Simulation summary

Sc12TiAl3 (P4/mmm), neutral Al interstitial, 32-atom cell, from the pure elements by r²SCAN → energy of formation 1.14 eV
La4SbSe2S (Imma), (110) face, 15.2 Å thick film by vdW-DF3-opt1 → theoretical VBM–CBM gap 0.00 eV
copper(II) sulfate (P21/m) by rVV10 (remark: not the ground state; doubtful) → electron effective mass m* 4.54 m₀
B2 VRu, Hf substitutional on Ru, 25% Hf substitution by WC → mean density of states in a window of roughly ±0.4 eV centred on E_F 0.847 states/eV per atom
Pd8AuSn2 (P-1), Al substitutional on Sn, 1 out of 6 by r²SCAN → substitution energy -0.77 eV
BaSr3Ni2H8 (Amm2) by RPA@r2SCAN → mixing energy relative to Sr2NiH4 and Ba2NiH4 in the I4/mmm structure 13.37 meV/atom
BaAu4As2 (C2/m), (100) face, 4.0 Å thick film by r²SCAN → surface energy per unit area 0.65 J m-2
TaCo2Cu (P4/mmm), Sc substituting for Ta, 1 in 8 by HSE06 (remark: doubtful: the average over energy may be far from the value at the Fermi level itself, and can even change the other way) → mean density of states in a window of roughly ±0.4 eV centred on E_F 0.226 states/eV per atom
CuAgAl2S2Te2 (P1) by PBEsol (remark: doubtful) → static ε_r 10.5
ordered Sr0.5Ca0.5Si2 (P-3m1) by r²SCAN → mean density of states in a window of roughly ±0.4 eV centred on E_F 0.170 states/eV per atom
ZrGe2Si3N8 (Cc) by PBEsol → theoretical max. energy gap near E_F 2.899 eV, theoretical HOMO-LUMO energy gap ΔE_HL 2.899 eV
MgZrSb, (100) film, about 11 Å thick (on the ordered crystal's own axes), with Zn for the outermost Mg by HSEsol → theoretical VBM–CBM gap 0.00 eV